Compound; Space group; System; experimental value; Method; Remark; Surface energy [J/m2]
Al2AsP(11-20) surface; P3m1; 4.0 Å thick film; -; PBEsol; doubtful: it includes the strain energy of another functional's geometry; 0.70
alpha-quartz SiO2; P3121; (0001) surface, 7.3 Å film; SiO2 (quartz, P3121): mean surface energy 0.78 J/m² (powder); SevenNet-l3i5 (machine-learned potential); -; 2.19
rutile GeO2(100) surface; P4_2/mnm; 4.4 Å thick film; -; PET-MAD-S 1.6 (machine-learned potential); -; 1.10
AlGaInP3(010) surface; Cm; 8.0 Å thick film; -; PET-MAD-S 1.6 (machine-learned potential); -; 0.83
Cs3K2Cl5; P4/mmm; (110) surface, 11.5 Å film; -; BLYP; doubtful: it includes the strain energy of another functional's geometry; 0.11
Cd2Hg2SeTe3(11-20) surface; P3m1; 9.1 Å thick film; -; PBEsol; -; 0.17
As3Ga2In(110) surface; Cmc2_1; 12.0 Å thick film; -; PET-OMAD-S (machine-learned potential); -; 0.51
PbSSeSn(11-20) surface; R3m; 4.3 Å thick film; -; PBE; -; 0.13
AlCCrTi(10-10) surface; P-3m1; 7.7 Å thick film; -; PBEsol; doubtful: it includes the strain energy of another functional's geometry; 3.06
CHf2O(10-10) surface; R-3m; 4.7 Å thick film; -; PBE; doubtful: it includes the strain energy of another functional's geometry; 2.36
Al2NP(11-20) surface; P3m1; 6.9 Å thick film; -; LDA; doubtful: it includes the strain energy of another functional's geometry; 0.67
BaC2MgO6(11-20) surface; R-3m; 7.6 Å thick film; -; PET-MAD-S 1.6+D3(BJ) (machine-learned potential); -; 1.07
hexagonal Si2Ta(0001) surface; -; 10.9 Å thick film; -; PBEsol; -; 2.62
AlSb(110) surface; -; 15.4 Å thick film; -; SevenNet-0 (machine-learned potential); -; 0.46
HfO4Zr(100) surface; P2_1; 10.1 Å thick film; -; PET-OMat-S (machine-learned potential); -; 1.66
Co2MoTa3(110) surface; Fmm2; 6.4 Å thick film; -; SevenNet-l3i5 (machine-learned potential); -; 2.33
GaAlNAs; P3m1; (11-20) surface, 7.2 Å film; -; PBE; -; 0.08
corundum-type Ga2O3(0001) surface; -; 6.7 Å thick film; -; PET-MAD-S 1.6 (machine-learned potential); -; 1.14
Mg3Zn3SSe5; Cm; (010) surface, 18.5 Å film; -; r2SCAN; doubtful: it includes the strain energy of another functional's geometry; 0.45
NiSiV(110) surface; F-43m; 9.7 Å thick film; -; optB88-vdW; doubtful: it includes the strain energy of another functional's geometry; 2.04
CoPtGeSi; P21; (100) surface, 14.3 Å film; -; PBEsol; -; 0.94
Al4CuRu(100) surface; I422; 11.9 Å thick film; -; MACE-MPA-0 (machine-learned potential); -; 1.59
Al3Ga(010) surface; C2/m; 11.7 Å thick film; -; PBE; -; 0.80
FeB2; Pnma; (100) surface, 4.8 Å film; -; LAK; doubtful: it includes the strain energy of another functional's geometry; 2.49
GaP(110) surface; -; 5.8 Å thick film; surface energy 1.5 J/m² (single crystal, (110) face, indentation bend fracture); MS2; doubtful: it includes the strain energy of another functional's geometry; 0.93
zinc-blende CdS; F-43m; (110) surface, 12.4 Å film; -; PET-OMat-S (machine-learned potential); -; 0.35
M'-type O4TaY(010) surface; -; 5.4 Å thick film; -; PBE; doubtful: it includes the strain energy of another functional's geometry; 0.58
MnO4V(100) surface; Cmmm; 12.6 Å thick film; -; MACE-MPA-0 (machine-learned potential); -; 0.77
Ga2InN3; P-3m1; (10-10) surface, 10.7 Å film; -; PET-MAD-S 1.6 (machine-learned potential); -; 1.60
Co2NiSi6(100) surface; Immm; 3.8 Å thick film; -; LDA; doubtful: it includes the strain energy of another functional's geometry; 1.94
rock-salt NZr(001) surface; Fm-3m; 9.2 Å thick film; -; revPBE; doubtful: it includes the strain energy of another functional's geometry; 1.24
RuCoNiCu; I-4m2; (100) surface, 5.3 Å film; -; PBEsol; -; 2.75